The initial uptake of (ethylcyclopentadienyl)(pyrrolyl)ruthenium with no inhibitor on Ru(0001) (clean) vs. a-HfO<sub>2</sub> (6.7 OH nm⁻²) (p<sub>precursor</sub> = 10 Pa) was studied in transition-state theory on r2SCAN+rVV10 (no better than guessing on published processes) (remark: this method missed its lab check on sticking probabilities; first steps on ideal surfaces, not a film's selectivity; one patch of a glass that a learned potential made; the limits are for a further step that takes 1 s or no time; this approach missed its lab check on selectivity; uptake on HfO2 may be too high; uptake on Ru(0001) may be too high), where its lower limit of log10 of the uptake rate on Ru(0001) over that on HfO2 (250 °C) equals 0.0 and its upper limit of log10 of the uptake rate on Ru(0001) over that on HfO2 (250 °C) equals 6.3.